| Formula | Symmetry | System | Method | Principal ¹³C hyperfine coupling constant of smallest magnitude [MHz] | A(¹³C) principal value (second largest in magnitude) [MHz] | Largest-magnitude principal value of the ¹³C hyperfine tensor [MHz] | Core-polarization correction to the ¹³C Fermi-contact hyperfine coupling [MHz] |
|---|---|---|---|---|---|---|---|
| 3C-SiC | F-43m | Cu on Si's site, 3C polytype, charge -2, spin 1/2, about C1 symmetry, nucleus: C with 4 Si at 1.87 to 1.91 Å, 4.76 Å from the atom with the most spin, the higher in isotropic coupling's size of 2 such | HSE06 | 7.76 | 7.78 | 13.0 | -1.66 |
| carbon (C) | No. 227 | substitutional Li atom, charge 0, spin 3/2, about C3v symmetry, nucleus: C with 4 C at 1.53 to 1.55 Å, 2.33 Å from the atom with the most spin, mean of 3 alike | HSE06 | 9.09 | 9.19 | 15.4 | -1.93 |